Simulation summary

crystal  space group  system  functional  γ_(131) for the most stable termination [J/m²]  (131) work function for the energetically most favorable termination [eV]
orthorhombic RhMn<sub>5</sub>  No. 65  face: (1 3 1)  r2SCAN meta-GGA  1.70  4.60